1. Mn3Sn [Pm-3n, cubic], in the unit cell of V3Sn: r2SCAN meta-GGA (remark: doubtful: two programs disagree under PBEsol) average DOS within approximately ±0.2 eV of the Fermi level 0.544 states/eV per atom
2. Au2Pb3 [P63/mmc, hexagonal]: mBEEF average DOS within approximately ±0.2 eV of the Fermi level 0.474 states/eV per atom
3. V7Co [I4/mmm, tetragonal]: vdW-DF2 average DOS within approximately ±0.2 eV of the Fermi level 1.032 states/eV per atom
4. Sr4Au3Sb [I4/mmm, tetragonal]: BEEF-vdW average DOS within approximately ±0.2 eV of the Fermi level 0.581 states/eV per atom
5. TiRh2Ga [Fm-3m, cubic]: vdW-DF-cx average DOS within approximately ±0.2 eV of the Fermi level 0.839 states/eV per atom, Fermi-surface average of v_F 2.457 10⁵ m/s
6. YPd2Mg3 [P6/mmm, hexagonal], in the unit cell of YNi2Mg3: r2SCAN meta-GGA average DOS within approximately ±0.2 eV of the Fermi level 0.539 states/eV per atom
7. UGeSe [I4/mmm, tetragonal], [001] axis strained uniaxially by +1%: PBEsol+SOC (remark: doubtful) average DOS within approximately ±0.2 eV of the Fermi level 1.456 states/eV per atom, highest spin magnetic moment among all atomic sites 1.288 Bohr magnetons, magnitude of the largest atomic orbital magnetic moment 1.800 Bohr magnetons [experimental value: unstrained UGeSe (UGeTe type, I4/mmm): ordered moment 0.3 μB (for U)]
8. BaAg2AlS4 [I-42m, tetragonal]: r2SCAN meta-GGA average DOS within approximately ±0.2 eV of the Fermi level 0.389 states/eV per atom
9. PtPdCo3 [Imm2, orthorhombic]: mBEEF average DOS within approximately ±0.2 eV of the Fermi level 0.813 states/eV per atom, spin polarization near the Fermi level -64.28 %, highest spin magnetic moment among all atomic sites 2.057 Bohr magnetons
10. W3Nb3Pt2 [Pmm2]: GGA-PBEsol average DOS within approximately ±0.2 eV of the Fermi level 1.194 states/eV per atom, VRH shear modulus G 105.1 GPa, E_VRH 278.9 GPa, ν (Hill average) 0.327, polycrystalline longitudinal sound velocity 5.100 km/s, speed of sound (shear waves, polycrystal) 2.588 km/s
11. Ti3Co5 [P4/mmm]: GGA-PBEsol average DOS within approximately ±0.2 eV of the Fermi level 1.086 states/eV per atom, spin polarization near the Fermi level -42.52 %, VRH shear modulus G 70.36 GPa, E_VRH 187.6 GPa, elastic stiffness constant C11 253.5 GPa, elastic stiffness constant C12 177.6 GPa
12. TcF6 [R-3, rhombohedral]: r2SCAN meta-GGA (remark: doubtful: a missing or small moment may come from starting with too little spin, or none) average DOS within approximately ±0.2 eV of the Fermi level 1.774 states/eV per atom